Simulation summary

Crystal, Symmetry, System, Functional, Theoretical bandgap energy [eV], observed
rock-salt NaCl, Fm-3m, "+2.4% biaxial strain in the (110) plane, other dimensions held", DD-RSH-CAM, 8.6, unstrained NaCl (Fm-3m): band gap 8.6 eV (298 K)
BeAu₂SnS₄ (beryllium gold tin sulfide), I4̄, on the lattice of BeAg2SnS4, GGA-PBEsol, 0.0, -
wurtzite CdSe, P63mc, +0.75% uniaxial strain along [11-20], MS-B86bl, 0.9, "unstrained CdSe (wurtzite, P63mc): band gap 1.73 eV"
rocksalt AlN, -, -3% biaxial strain in the (110) plane, GW (G0W0@LDA), 5.7, "unstrained AlN (hexagonal): band gap 6.2 eV (300 K, direct)"
ScTaO₄ (scandium tantalum oxide), I4̄m2, -2.25% uniaxial strain along [001], DD-RSH-CAM, 5.1, -
VSnS₃Se, P3m1, -, HSE, 0.0, -
Cs₂AgBr (cesium silver bromide), P4/mmm, on the lattice of Cs2AgI, RS-DDH, 1.5, -
Mg₂RuGa₃ intermetallic, R3̄m, "-3% biaxial strain in the (0001) plane, other dimensions held", r²SCAN, 0.0, -
ordered In₀.₂₅Al₀.₇₅As, Pmm2, on the lattice of InAl3P4, HISS, 2.0, -
Ti₂Zr₃WC₃ (titanium zirconium tungsten carbide), P3m1, on the lattice of Ti2Ta3WC3, HSE, 0.0, -
Ca₂Co₃Cu intermetallic, R3̄m, on the lattice of Ca2Co3Au, HSE, 0.0, -
Ag₂Y₂Ba₂SeS₅, Cm, on the lattice of Ba2La2Ag2SeS5, HSE, 2.2, -
SnSi₂ (tin silicide), I4₁/amd, -, r2SCANh, 0.7, -
CsKBi₂O₄ (cesium potassium bismuth oxide), C2, -, LDA, 1.9, -
TaW₃Mo₄ intermetallic, Pmmm, -, HSE, 0.0, -
RuCo2Ag, P3m1, at 9 GPa, GGA-PBEsol, 0.0, -